Q: What does r2SCAN give for AgMgF5 [P-1]?
A: The cell volume per atom is 13.3 Å³/atom.

Task: estimate the r2SCAN result for tetragonal bismuthyl iodide [P4/nmm].
Answer: density ρ 7.58 g/cm3, E_hull (compound itself excluded from the hull) -26 meV/atom and cohesion energy 3.17 eV atom⁻¹
As measured, it has a density of 7.922 g/cm³.

Q: What does HSE06 give for AlSm3GeS7 [P63] (remark: 4f levels left out)?
A: The calculated bandgap is 1.85 eV.

Q: What does r²SCAN+rVV10 give for IrCoGd2B4 [Pmn21]?
A: The formation energy is -0.60 eV atom⁻¹.

Q: What does PBEsol give for the InNb6Sb(100) surface [Pm-3]?
A: The E_surf is 2.16 J/m2.

Q: What does r²SCAN+DMFT at 600 K with no U on the anions, paramagnetic, at long wavelengths give for triclinic nickel metavanadate?
A: The long-wavelength index of refraction from dynamical mean-field theory is 2.41.

Task: estimate the r2SCAN result for MoNb2Se [P4/nmm] (spin-orbit: if heavy).
Answer: logarithmic average phonon frequency ω_log in r2SCAN, including any spin-orbit correction 17.2 meV, clean-limit London penetration depth (r2SCAN, with any spin-orbit correction) 73 nm, ξ_clean (r²SCAN, incl. spin-orbit coupling correction, if any) 28 nm, relative spread of the superconducting gap over the Fermi surface (r2SCAN, with any SOC correction) 54 % and λ × mean-squared phonon energy from r2SCAN (SOC correction included, if any) 336 meV²

Q: What does r²SCAN+rVV10 give for AlMgAsSe [R3m]?
A: The density ρ is 3.51 g/cm3 and the cohesion energy is 3.82 eV atom⁻¹.

Task: estimate the PBEsol result for Rb3P6N11 [P4132].
Answer: magnetic moment per atom 0.00 μB per atom

Task: estimate the r²SCAN+rVV10 result for Zn2BeSe3 [Imm2].
Answer: cell volume per atom 20.5 Å³/atom

Task: estimate the Boltzmann equation in r²SCAN result for NbAlMg2O6 [R3] (temperature: 300, grain: 20).
Answer: mean κ_lat at room temperature obtained by solving the phonon Boltzmann equation with r2SCAN force constants 8.35 W/(m·K), r2SCAN BTE phonon thermal conductivity κ_ph in the direction of poorest heat conduction at room temperature 7.47 W/(m·K), highest-to-lowest directional ratio of lattice thermal conductivity κ_l at room temperature obtained by solving the BTE with r2SCAN force constants 1.18, r2SCAN BTE mode-averaged phonon linewidth normalized by frequency at room temperature 1.87 %, Wigner coherence term as a fraction of the total lattice thermal conductivity at room temperature (r2SCAN, Boltzmann transport) 5.05 % and r2SCAN orientationally averaged lattice thermal conductivity κ_lat for 20 nm grains at room temperature 3 W/(m·K)

Task: estimate the HSE06 result for ZnGeTe2 [P3m1].
Answer: calculated bandgap 1.54 eV

Q: What does rev-vdW-DF2 give for GeN2S2O8F6 [C2/m]?
A: The formation energy is -1.34 eV atom⁻¹.

Q: What does PBEsol give for Ti4Lu3NdO14 [R32]?
A: The compression modulus is 148 GPa.

Task: estimate the r2SCAN result for Sr6Y2ZrN6 [P-31m].
Answer: cell volume per atom 21.3 Å³/atom

Q: What does r2SCAN give for the MnMgB4(131) surface [Cmmm]?
A: The vacuum work function is 4.37 eV.